DFT results

DFT (PBEsol) gives MgZnO2 (P3m1) (+0.75% [0001] uniaxial strain) a mean transverse strain of -0.236 %.